{"formula": "amorphous SiO2 with surface trimethylsilyloxy (2.1 nm⁻²) and OH (2.1 nm⁻²) species", "case": "band of the rock of CH3 bonded to Si (the 3rd highest in wavenumber of 3 such; 4 modes per cell), 1.5 nm² cell", "xc": "r2SCAN+rVV10", "remark": "such values missed their lab check in r2SCAN+rVV10; one small patch, and a learned potential made the glass", "harmonic wavenumber (intensity-weighted mean) [cm-1]": 682, "harmonic wavenumber with D in place of H [cm-1]": 521}